{"compound": "ordered PtIn0.75Ga0.25", "space_group": "#139", "method": "rev-vdW-DF2", "N(E) within ~0.2 eV of E_F [states/eV per atom]": 0.393}
{"compound": "Ru4IrCo", "space_group": "#156", "system": "ε_[11-20] = -1.6%, uniaxial", "method": "GGA-PBEsol", "mean strain normal to the load axis [%]": 0.387}
{"compound": "PdCoNiAuIn6", "space_group": "#6", "system": "+1.5% (001) biaxial strain", "method": "r²SCAN", "N(E) within ~0.2 eV of E_F [states/eV per atom]": 0.331, "average in-plane normal stress (+ tensile, − compressive) [GPa]": 2.540}
{"compound": "Mo4CoNi3Si4", "space_group": "Pm", "system": "on the lattice of Ti4CoNi3Si4", "method": "optB88-vdW", "N(E) within ~0.4 eV of E_F [states/eV per atom]": 0.788}
{"compound": "strontium aluminum niobate", "space_group": "#123", "system": "ε_[001] = +1%, uniaxial", "method": "mBJ", "theoretical lowest direct bandgap [eV]": 2.082}
{"compound": "C2H9N5S7", "space_group": "#2", "method": "rVV10", "bulk modulus B [GPa]": 16}
{"compound": "BeMnS2", "space_group": "#122", "system": "at a pressure of 4.5 GPa", "method": "mBEEF", "lowest photon energy hν with α ≥ 10 μm⁻¹ [eV]": 3.022, "reflectivity at 589 nm [%]": 19.93, "n at 589 nm": 2.613, "extinction coefficient at 589 nm": 0.000, "n at 193 nm": 2.428, "extinction coefficient at 193 nm": 1.224}
{"compound": "Nb8Mn", "space_group": "#139", "method": "GGA-PBEsol", "lowest zone-center optical phonon frequency (negative if imaginary) [cm^-1]": 100.4}